Compound & Space group & Method & Result \\
\hline
Ba3Bi2O6 & P-1 & r2SCAN & avg. Bader charge (Ba) 1.58 e; avg. Bader charge (Bi) 1.59 e; avg. Bader charge (O) -1.32 e \\
ScZr4Zn & C2/c & r2SCAN & avg. Bader charge (Sc) 1.15 e; avg. Bader charge (Zr) 0.10 e; avg. Bader charge (Zn) -1.53 e \\
La2Pd3Si2 & No. 12 & r2SCAN & bare Drude plasma energy 3.82 eV; smallest principal value of unscreened ħω_p 2.71 eV; lowest volume plasmon energy E_p 13.67 eV; localized surface plasmon resonance quality factor −ε_1/ε_2 at 633 nm 0.03; solar absorptance α_s (opaque) 46 %; visible light transmittance of a 10 nm film 29 % \\
La4ZnTe3 & Cmmm & r2SCAN+rVV10 & density of states at the Fermi energy 0.49 per eV per atom \\